Nb4W5 in I4/mmm (+3.6% strain applied along the [110] axis) was studied in vdW-DF-C09, where its electronic density of states near the Fermi level (within about 0.2 eV) equals 0.572 states/eV per atom.
Within TASK, MoRu4Co3 in Cmm2 (at 1.5 GPa) (remark: doubtful) is found to have a calculated bandgap energy of 0.00 eV.